Calculated properties

LAK on r2SCAN geometries run on reduced-density amorphous InGaZnO4 (ρ = 5.53 g cm⁻³), Zn atom (bonded to 4 O and 1 H; to 5 O without the defect; 1.77 Å from the defect) at an O vacancy holding one H (charge +1; as H on metal; the missing O was bonded to 1 In, 1 Ga and 1 Zn; nearest metals Ga at 1.7 Å, Zn at 2.0 Å, In at 2.3 Å, Ga at 2.8 Å and Ga at 3.3 Å) (remark: such values missed their lab check; a learned potential made the glass; includes a lasting rearrangement of the glass) finished: ⁶⁷Zn quadrupole coupling C_Q (eQV_zz/h) = 18.2 MHz